DFT results

Calculations on ordered Mg₂.₇₅Hg₀.₂₅As₂ (C2, #5) with r²SCAN+rVV10 yield an energy of formation of -0.69 eV/atom.
With DFT-r2SCAN, we obtain for ZnGa2GeN4 (P-42m) a bulk modulus of 194 GPa.
Calculations on Cu3VTeS3 (R3m) with DFT-HSE06 yield a computed least direct gap of 2.02 eV.
Calculations on CdZnSb2 (Pca21) (temperature: 300) with r²SCAN+rVV10 yield a lattice thermal conductivity in its best direction at 300 K by the Boltzmann equation in r2SCAN of 0.66 W/(m K), a mean lattice thermal conductivity with one isotope of each element at 300 K by the Boltzmann equation in r2SCAN of 0.58 W/(m K), a share of the heat-carrying phonons' scattering that is by four-phonon collisions at 300 K by the Boltzmann equation in r2SCAN of 30.2 %, a free path beyond which half of the heat is carried at 300 K by the Boltzmann equation in r2SCAN of 28.0 nm, a lattice thermal conductivity along a at 300 K by the Boltzmann equation in r2SCAN of 0.61 W/(m K) and a lattice thermal conductivity along b at 300 K by the Boltzmann equation in r2SCAN of 0.47 W/(m K).
With DFT-HSE06, we obtain for RbMn4O8 (Cm) (temperature: 300) a share of the heat-carrying phonons' scattering that is by four-phonon collisions at 300 K by the Boltzmann equation in HSE06 of 7.7 % and a free path beyond which half of the heat is carried at 300 K by the Boltzmann equation in HSE06 of 12.0 nm.
Calculations on GeMo2O6 (P42/mnm) with r²SCAN+rVV10 yield a density of 6.38 g/cm³, an energy above competing phases of 32 meV/atom, a cohesive energy of 5.72 eV/atom and a states at Fermi level of 0.11 per eV per atom.
Calculations on ScHf₂Ir₂PtSnBiTe (Cm, #8) with Meep, on r²SCAN with the gap of HSE06 yield a wire-grid extinction ratio at 365 nm of 63.3 dB and a wire-grid transmittance at 365 nm of 57 %.
Calculations on the (100) surface of KMg₂SbP (P4/nmm, #129) with r²SCAN+rVV10 yield a work function of 3.15 eV.
With DFT-HSE06, we obtain for As₂TeS₂ (Pnn2, #34) a computed least direct gap of 1.87 eV.
Calculations on FePdAs (P21/m) with DFT-r2SCAN yield a net moment of 0.00 μB/atom.
Calculations on AgRhSe2 (R3m) with r²SCAN+rVV10 yield a shear modulus of 25 GPa and a Young's modulus of 69 GPa.
With DFT-r2SCAN, we obtain for In₄S₃ (Pnnm, #58) an electronic permittivity by r2SCAN of 9.85.
With PBEsol, with HSE06's band energies, we obtain for ordered BeTe₀.₅Se₀.₅ (I-42d, #122) (carriers: holes) an acoustic phonons' share of the holes' resistance, to the nearest 5% of 15 % and a holes' density-of-states mass on HSE06's bands of 0.53 mₑ.
Calculations on ZnSnO₂ (Pca2₁, #29) with DFT-HSE06 yield a computed band gap of 3.19 eV.
With DFT-r2SCAN, we obtain for the (100) surface of Hf₂TaPt₆ (Cmcm, #63) a work function of 4.94 eV.
Calculations on Ti₉Sn₄O₂₆ (C2/m, #12) with B3LYP yield a computed band gap of 4.06 eV.
With an independent-particle absorption spectrum (r²SCAN, shifted to HSE06's gap), we obtain for MoO₂Cl₂ (Cmc2₁, #36) a computed height of the onset of absorption above the band gap of 0.06 eV, a birefringence at 589 nm of 0.407 and a refractive index at 589 nm of 2.25.
With DFT-HSE06, we obtain for CsNaSb (C2/m, #12) a computed band gap of 0.33 eV.
With r²SCAN+rVV10, we obtain for LuTe₃ (Cmcm, #63) a density of 7.96 g/cm³, an energy above competing phases of 30 meV/atom, a cohesive energy of 3.96 eV/atom and a states at Fermi level of 0.20 per eV per atom.
Calculations on Cs₂GeO₃ (P6₃, #173) (temperature: 300) with Boltzmann equation in r²SCAN yield a mean width of the phonons, as a share of their frequency, at 300 K by the Boltzmann equation in r2SCAN of 38.55 %.
Calculations on Pt₂IrTeSe₅ (Pm, #6) (temperature: 300) with DFT-HSE06 yield a lattice thermal conductivity along c at 300 K by the Boltzmann equation in HSE06 of 5.12 W/(m K).
With r²SCAN+rVV10, we obtain for Tl₂Cd₂ZnS₄ (Ibam, #72) a volume of 24.6 Å³/atom.
Calculations on LiIn₂MoF₆ (Fm-3m, #225) with r²SCAN+U yield a shear modulus of 11 GPa and a Young's modulus of 30 GPa.
Calculations on MoSiN₄ (R3m, #160) (temperature: 300, grain: 20) with DFT-HSE06 yield a lattice thermal conductivity in its best direction at 300 K by the Boltzmann equation in HSE06 of 147.86 W/(m K), a mean lattice thermal conductivity with one isotope of each element at 300 K by the Boltzmann equation in HSE06 of 166.15 W/(m K), a share of the heat-carrying phonons' scattering that is by four-phonon collisions at 300 K by the Boltzmann equation in HSE06 of 1.0 %, a free path beyond which half of the heat is carried at 300 K by the Boltzmann equation in HSE06 of 173.3 nm, a lattice thermal conductivity along a at 300 K by the Boltzmann equation in HSE06 of 147.86 W/(m K) and a lattice thermal conductivity along b at 300 K by the Boltzmann equation in HSE06 of 147.86 W/(m K).